DFT results

r2SCAN meta-GGA run on OsAl (Pm-3m), free-standing 0.48 nm diameter [100] nanowire, 4 atoms per repeat, as Al2Os2 (remark: a lower magnetic state may have been missed) finished: density of states at the Fermi level = 0.642 states/(eV atom)
PBEsol on rescaled r2SCAN geometries run on NbAs (I41md), free-standing 2.95 nm thick (001) film, 20 atomic layers, unlike faces with the top one Nb-terminated, with 8.3 N atoms/nm² adsorbed in an ordered layer on the top face finished: density of states at the Fermi energy per conductor atom = 0.243 states/(eV atom)
PBEsol on rescaled r2SCAN geometries run on NbSi2 (P6222), free-standing 0.59 nm diameter [2-1-10] nanowire, 9 atoms per repeat, as Nb3Si6 (remark: partly reconstructed from the ideal cut; functionals differ widely on its moments) finished: density of states at the Fermi level = 0.862 states/(eV atom)
r2SCAN on PBEsol geometries run on tetragonal dihafnium silicide (Hf2Si) (#140), randomly placed Hf vacancies, concentration 9% on the hafnium sublattice, 6.2 per 100 sites overall (remark: not fully relaxed) finished: density of states at the Fermi level = 0.61 states/(eV atom)
r2SCAN on PBEsol geometries run on a-Ru45W30C25, quenched from the melt (remark: some light atoms bonded to each other; a learned potential made the glass) finished: N(EF) = 0.61 states/(eV atom)
PBEsol on rescaled r2SCAN geometries run on cubic tantalum(III) nitride (TaN) (#225), free-standing 0.61 nm diameter [100] nanowire, 12-atom Ta6N6 repeat unit (remark: partly reconstructed from the ideal cut) finished: density of states at the Fermi level = 0.417 states/(eV atom)
r2SCAN meta-GGA run on orthorhombic Cu-Al compound Cu3Al (#59), free-standing 1.26 nm thick (100) film, 6-layer slab, cell setting with a shorter than b finished: density of states at the Fermi level = 0.353 states/(eV atom)
LDA on PBEsol geometries run on cubic nickel monoaluminide (NiAl) (#221), randomly placed Rh atoms on Ni sites, concentration 24% on the nickel sublattice, 11.8 per 100 sites overall finished: density of states at the Fermi level = 0.45 states/(eV atom)
LDA on PBEsol geometries run on cubic copper (Cu) (#225), randomly placed Ru atoms on Cu sites, concentration of 5.8 per 100 host sites finished: density of states at the Fermi level = 0.38 states/(eV atom)
r2SCAN meta-GGA run on tetragonal diplatinum silicide (Pt2Si) (#139), free-standing 0.66 nm thick (101) film, 6-atomic-layer slab, Pt-terminated on both sides, unrelaxed spacing of 0.82 Å to the subsurface Si layer finished: density of states at the Fermi level = 0.201 states/(eV atom)
LDA on PBEsol geometries run on tetragonal moly disilicide (MoSi2) (#139), antisite disorder, S = 0.50, where S = 1 is full order and S = 0 a random alloy, magnetic moments started ferromagnetic (remark: run without spin, though such a defect may be magnetic; the lattice partly rebuilt itself on relaxing; a cell changed shape, which a film might not allow; relaxed without spin) finished: density of states at the Fermi level = 0.38 states/(eV atom), E − E_perfect per atom = 0.437 eV/atom
LDA on PBEsol geometries run on tetragonal copper dialuminide (CuAl2) (#140), randomly placed Ni atoms on Cu sites, concentration 19% on the copper sublattice, 6.2 per 100 sites overall finished: density of states at the Fermi level = 0.38 states/(eV atom)
PBEsol on rescaled r2SCAN geometries run on orthorhombic palladium monosilicide (PdSi) (#62), free-standing 1.68 nm thick (100) film, 24-atomic-layer slab, Si-terminated on both sides, unrelaxed spacing of 0.97 Å to the subsurface Pd layer finished: density of states at the Fermi level = 0.420 states/(eV atom)
LDA on PBEsol geometries run on cubic scandium trialuminide (Al3Sc) (#221), randomly placed Nb atoms on Sc sites, concentration 48% on the scandium sublattice, 12.0 per 100 sites overall finished: density of states at the Fermi level = 0.45 states/(eV atom)
RPBE on rescaled r2SCAN geometries run on tetragonal dimolybdenum nitride (Mo2N) (#141), free-standing 0.93 nm diameter [100] nanowire, 24-atom Mo16N8 repeat unit finished: density of states at the Fermi level = 0.591 states/(eV atom)
GGA-PBEsol run on W (Im-3m), randomly placed Ta atoms on W sites, 6.0 per 100 lattice sites finished: density of states at the Fermi level = 0.42 states/(eV atom)
LDA on PBEsol geometries run on cubic elemental rhodium (Rh) (#225), randomly placed Ti atoms on Rh sites, concentration of 5.8 per 100 host sites finished: density of states at the Fermi level = 1.2 states/(eV atom)
r2SCAN meta-GGA run on tetragonal tungsten silicide (WSi2) (#139), free-standing 1.14 nm thick (110) film, 5 atomic planes, ordered array of 5.6 O adatoms per nm² on the upper surface finished: density of states at the Fermi energy per conductor atom = 0.470 states/(eV atom)
r2SCAN on PBEsol geometries run on cubic molybdenum (Mo) (#229), randomly placed Br atoms on Mo sites, concentration of 6.0 per 100 host sites finished: density of states at the Fermi level = 0.60 states/(eV atom)
r2SCAN on PBEsol geometries run on a-Ru48Al12C40, quenched from the melt (remark: some light atoms bonded to each other; a learned potential made the glass) finished: N(EF) = 0.43 states/(eV atom)